DFT results

Formula & Symmetry & Functional & Isotropic average of the electronic dielectric tensor \\
\hline
orthorhombic strontium pyroniobate & Cmcm, no. 63 & r2SCAN meta-GGA & 4.51 \\
tetragonal BaIn2O6Sr2 & I4mm, no. 107 & r2SCAN meta-GGA & 4.03 \\